Simulation summary

When TiSiO4 [Pmn21] is calculated with SevenNet-0 (machine-learned potential), the formation enthalpy is -2.81 eV atom⁻¹.
We ran rev-vdW-DF2 on a 2D form of Td-tungsten telluride (1 layer) and found that its formation enthalpy is 0.00 eV atom⁻¹.
When TaWSi4 [Cmmm] is calculated with GGA-PBE (remark: doubtful: it includes the strain energy of another functional's geometry), the formation enthalpy is -0.33 eV atom⁻¹.
We ran GGA-PBEsol on NaSbTeSe [P2/m] and found that its formation enthalpy is -0.51 eV atom⁻¹.
We ran MACE-MPA-0 (machine-learned potential) on TeO3 [R-3c] and found that its formation enthalpy is -1.01 eV atom⁻¹. Measurements on it find a formation enthalpy of -348 kJ/mol (298 K).
We ran r2SCAN+rVV10 on TiAsCl [P3m1] and found that its formation enthalpy is -1.13 eV atom⁻¹.
When vanadium monoboride (VB) [Fm-3m] is calculated with PET-MAD-S 1.6 (machine-learned potential), the formation enthalpy is -0.42 eV atom⁻¹. Measurements on VB (Cmcm) find a formation enthalpy of -138.49 kJ/mol (298 K).
We ran GGA-PBEsol on W3Ni [Pm-3m] and found that its formation enthalpy is 0.18 eV atom⁻¹.
When Bi4Sb4Se5STe6 [Pm] is calculated with PET-OMAD-S+D3(BJ) (machine-learned potential), the formation enthalpy is -0.27 eV atom⁻¹.
We ran GGA-PBEsol on Ru2Co4PtGe2Si2 [P3m1] and found that its formation enthalpy is -0.26 eV atom⁻¹.
When rutile stannic oxide [P42/mnm] is calculated with GGA-PBEsol, the formation enthalpy is -1.74 eV atom⁻¹. In the lab, it shows a formation enthalpy of -138.8 kcal/mol (rutile).
When YAl3P4 [Cm] is calculated with GGA-PBE, the formation enthalpy is -0.66 eV atom⁻¹.
We ran GGA-PBEsol on CdZn2S2Se [P3m1] and found that its formation enthalpy is -0.66 eV atom⁻¹.
When α-quartz silicon dioxide [P3221] is calculated with GGA-PBE (remark: doubtful: it includes the strain energy of another functional's geometry), the formation enthalpy is -2.79 eV atom⁻¹. In experiments on SiO2 (P3221), the formation enthalpy is -910.94 kJ/mol (alpha quartz).
When Ba2WTeO8 [I-4] is calculated with GGA-PBEsol (remark: doubtful: it includes the strain energy of another functional's geometry), the formation enthalpy is -2.22 eV atom⁻¹.
We ran r2SCAN+rVV10 on H4MgCdO4 [C2/m] and found that its formation enthalpy is -1.53 eV atom⁻¹.